First-principles data

Q: What does r²SCAN give for orthorhombic intermetallic LiInMn2Sn2 in Imma?
A: The highest zone-centre vibration of the computed cell is 311.2 cm⁻¹ and the largest spin moment on one atom is 4.090 μB.

Q: What does MACE-MPA-0+D3(BJ) (machine-learned potential) give for monoclinic Cs3Tl2InO6 (cesium thallium indium oxide) in C2/m?
A: The volume is 18.1 Å³ per atom.